First-principles data

Crystal; Space group; Theory; r2SCAN resistivity of a square wire of width 8 nm at 300 K, including any spin-orbit correction [micro-ohm cm]; Drude relaxation time at 300 K (r2SCAN, with any spin-orbit correction) [fs]; Ziman resistivity ρe-ph at T = 77 K (r²SCAN plus SOC correction, if any) [micro-ohm cm]; ħω_p (r2SCAN, incl. any SOC correction) [eV]; Phonon-limited TCR at 300 K (r2SCAN, including any SOC correction) [% per K]; Ratio of the resistivity along the least conductive direction to that along the most conductive
orthorhombic RuMg2Y3; Cmmm; r²SCAN; 46.9; 20.3; 6.02; 2.60; 0.358; 1.55